compound, space group, system, method, result
In₂FeCo₉N₃, P-3m1, -, r²SCAN, mean density of states in a window of roughly ±0.4 eV centred on E_F 0.458 states/eV per atom; near-E_F spin polarization -60.73 %; maximum local spin moment 3.304 μB; alloy formation enthalpy from the Pm-3m parent compounds FeCo₃N and InCo₃N 2.468 meV per atom
IrCo₂Al₃, P4/mmm, -, r²SCAN, mean density of states in a window of roughly ±0.4 eV centred on E_F 0.281 states/eV per atom; near-E_F spin polarization 40.11 %; maximum local spin moment 0.379 μB
Pd₆Au₂Ag, C2/m, "neutral vacancy on the Au sublattice (V(Au)), 36 atoms/cell", GGA-PBEsol, mean density of states in a window of roughly ±0.4 eV centred on E_F 1.282 states/eV per atom
Ta₅NbC₆, P-3m1, "neutral vacancy on the C sublattice (V(C)) (site 2 of 3), 48 atoms/cell", GGA-PBEsol, mean density of states in a window of roughly ±0.4 eV centred on E_F 0.329 states/eV per atom
Hf4NiSn, P4/mcc, "Ge substituting for Sn, 1 in 4", GGA-PBEsol, mean density of states in a window of roughly ±0.4 eV centred on E_F 1.023 states/eV per atom
W₂TiMoTe₈, P3m1, "Bi substitutional on Te (Bi(Te)) (site 8 of 8), 1/24 substitution", HSE, mean density of states in a window of roughly ±0.4 eV centred on E_F 0.222 states/eV per atom
ZrTiAs₂Te₂, Imm2, -, r2SCAN+SOC, mean density of states in a window of roughly ±0.4 eV centred on E_F 0.213 states/eV per atom
Sn₃PtS₅Te₃, Cm, -, GGA-PBEsol, mean density of states in a window of roughly ±0.4 eV centred on E_F 0.228 states/eV per atom